Calculated properties

Q: What does r2SCAN give for Y5Ag4Ga (No. 123)?
A: The Y–Ga nearest-neighbor distance is 3.10 Å and the Y–Ag nearest-neighbor distance is 3.13 Å.

Q: What does r2SCAN give for Rb2Np3O8(TeO3)2 (P-1)?
A: The net spin moment is 0.00 Bohr magnetons per atom.